Calculated properties

r2SCAN+rVV10 predicts that the (10-12) surface of BaAuAs [P63/mmc] (ending in AuAs over 2 Ba) has a vertical relaxation of surface gold (negative towards the centre of the slab) of -0.28 Å and a vertical relaxation of surface arsenic (negative towards the centre of the slab) of -0.12 Å.
r2SCAN meta-GGA gives the Li2AgPb(100) surface [F-43m] (outermost layer a half-occupied layer of LiAg, subsurface LiPb) a vertical relaxation of surface lithium (negative towards the centre of the slab) of -0.09 Å and a vertical relaxation of surface silver (negative towards the centre of the slab) of -0.54 Å.
r2SCAN+rVV10 predicts that the B2 thorium monotelluride(111) surface (outermost layer a half-occupied layer of Te, subsurface Th) has a vertical relaxation of surface tellurium (negative towards the centre of the slab) of -0.02 Å.
r2SCAN meta-GGA predicts that the (101) surface of V4Zn5 [I4/mmm] (ending in half a plane of V2Zn over VZn2) has a vertical relaxation of surface vanadium (negative towards the centre of the slab) of -0.14 Å and a vertical relaxation of surface zinc (negative towards the centre of the slab) of -0.17 Å.
r2SCAN+U predicts that the (011) surface of NbVF6 [P-1] (ending in F over 2 F) has a vertical relaxation of surface fluorine (negative towards the centre of the slab) of -0.01 Å.
r2SCAN meta-GGA gives the SrIrIn2(100) surface [Cmcm] (outermost layer SrIrIn2, subsurface SrIrIn2) a vertical relaxation of surface strontium (negative towards the centre of the slab) of -0.04 Å, a vertical relaxation of surface iridium (negative towards the centre of the slab) of -0.27 Å and a vertical relaxation of surface indium (negative towards the centre of the slab) of -0.03 Å.
r2SCAN meta-GGA predicts that the Pr5Sn3(10-10) surface [P6_3/mcm] (outermost layer Sn, subsurface Pr) has a vertical relaxation of surface tin (negative towards the centre of the slab) of -0.08 Å.
r2SCAN meta-GGA gives the (101) surface of Mo5Ge3 [I4/mcm] (ending in Mo over Ge) a vertical relaxation of surface molybdenum (negative towards the centre of the slab) of -0.39 Å.
r2SCAN meta-GGA predicts that the WCoP(210) surface [Pnma] (outermost layer P, subsurface W) has a vertical relaxation of surface phosphorus (negative towards the centre of the slab) of 0.03 Å.
r2SCAN meta-GGA predicts that the YNiSi3(131) surface [Cmmm] (outermost layer NiSi3, subsurface 2 Y) has a vertical relaxation of surface nickel (negative towards the centre of the slab) of -0.29 Å.
r2SCAN meta-GGA gives the corundum-type titanium(III) oxide(10-11) surface [R-3c] (outermost layer O, subsurface Ti, O and Ti) a vertical relaxation of surface oxygen (negative towards the centre of the slab) of -0.04 Å.
r2SCAN+rVV10 gives the SrCd2As2(0001) surface [P-3m1] (outermost layer Cd, subsurface As) a vertical relaxation of surface cadmium (negative towards the centre of the slab) of -0.21 Å.